When AuAgTe4 (space group P2/c) (-1.5% biaxial strain in the (100) plane) is calculated with PBEsol (remark: doubtful), the strain energy is 2.964 meV atom⁻¹.
We ran HSE06@PBE on disodium carbonate (Na2CO3) (space group #12) (uniaxial strain ε = +2% along [001]) and found that its theoretical bandgap energy is 5.81 eV.
We ran PBE+D3(BJ) on tetragonal bismuth(III) oxychloride (under 4 GPa pressure) and found that its frequency of the lowest Γ-point optical mode (negative values denote imaginary frequencies) is 75.79 cm-1.
We ran PBEsol on CuPt-ordered In0.5Al0.5P and found that its frequency of the lowest Γ-point optical mode (negative values denote imaginary frequencies) is 75.27 cm-1.
We ran PBEsol on HfZr5N6 (space group #187) (biaxially strained by +1% in the (10-10) plane) and found that its D(E) averaged from about 0.4 eV below to about 0.4 eV above EF is 0.279 states/eV per atom, its strain energy is 4.047 meV atom⁻¹ and its average in-plane normal stress (+ tensile, − compressive) is 5.638 GPa.
When ordered Mg0.25Cd0.375Zn0.375O (space group #156) (under biaxial strain of +2.4% in the (11-20) plane, other dimensions fixed) is calculated with SevenNet-0 (machine-learned potential), the strain energy is 11.68 meV atom⁻¹ and the average in-plane normal stress (+ tensile, − compressive) is 5.313 GPa.
We ran MEAM (force field) on B2 NiMn (space group #221) (remark: without LO-TO splitting) and found that its ω_max(Γ) is 311 cm-1.
When Y2Sc3In2N7 (space group R3m) (+1% biaxial strain in the (0001) plane) is calculated with PBEsol, the out-of-plane strain normal to (0001) is -0.549 %.
In the lab, unstrained BiOBr (PbFCl type, P4/nmm) shows a band gap of 2.64 eV. When bismuth(III) oxybromide (BiOBr) (space group #129) (with the lattice vectors of BiOCl) is calculated with LDA, the theoretical bandgap energy is 2.06 eV.
When cubic BaTiO3 (space group Pm-3m) is calculated with PW91 (remark: doubtful), the harmonic average of the effective mass of holes over crystal directions is 1.215 m₀.
When Er4Ni3B6 (space group #166) is calculated with PBE, the lattice parameter a is 5.281 Å and the cell parameter along the c axis is 22.04 Å.
We ran PW91 on Pd3AuSn2 (space group #164) and found that its average volume per atom is 18.1 Å³ per atom.
When ordered Zr0.5Hf0.5O2 (space group #115) (under 12 GPa pressure) is calculated with PET-OMAD-S (machine-learned potential), the average volume per atom is 10.4 Å³ per atom.
When SrAl6HfO12 (space group #5) (under biaxial strain of +1.5% in the (001) plane, other dimensions fixed) is calculated with HSE06@PBE, the theoretical bandgap energy is 5.08 eV.
When ZnNi3O4 (space group #166) (biaxially strained by +1% in the (0001) plane) is calculated with PBEsol, the maximum spin magnetic moment on a single atom is 1.283 μB, the strain energy is 1.360 meV atom⁻¹ and the average in-plane normal stress (+ tensile, − compressive) is 2.589 GPa.
When BaPbTi2O6 (space group #123) is calculated with PBEsol, the average volume per atom is 12.3 Å³ per atom.
When Au2InAs (space group #31) is calculated with PET-OMat-S (machine-learned potential), the average volume per atom is 21.2 Å³ per atom.
We ran PBE on Hf3Co3GeSi2 (space group #189) and found that its magnetic moment is 0.08 Bohr magnetons per atom.
We ran PBE on Ti5SnN6 (space group #12) and found that its minimum distance from Ti to its nearest neighbors is 2.090 Å and its longest Ti–neighbour distance in the first coordination sphere is 2.312 Å.
When La2SSe2 (space group #187) (biaxially strained by -1% in the (10-10) plane) is calculated with PBE+D4, the strain energy is 1.461 meV atom⁻¹ and the average in-plane normal stress (+ tensile, − compressive) is -0.696 GPa.
We ran PBE on TaCd3 (space group #221) (biaxially strained by -1% in the (001) plane) and found that its D(E) averaged from about 0.2 eV below to about 0.2 eV above EF is 0.386 states/eV per atom, its Fermi-surface average of vF is 5.134 10⁵ m/s, its strain energy is 2.108 meV atom⁻¹ and its average in-plane normal stress (+ tensile, − compressive) is -1.520 GPa.
When Ag3Cu5O4 (space group Cm) (-1.5% biaxial strain in the (001) plane) is calculated with PBEsol, the lattice parameter a is 6.185 Å, the b-axis length is 5.886 Å, the cell parameter along the c axis is 9.412 Å, the crystallographic density Dx is 6.965 g/cm^3, the mean nearest-neighbour distance is 1.886 Å and the minimum distance from Ag to its nearest neighbors is 2.078 Å.
We ran PBEsol on NbNiAl2 (space group #119) (biaxially strained by +1.5% in the (001) plane) and found that its average volume per atom is 14.6 Å³ per atom.
When SiCO4 (space group #125) is calculated with MACE-MPA-0 (machine-learned potential), the ΔEf is -1.15 eV/atom.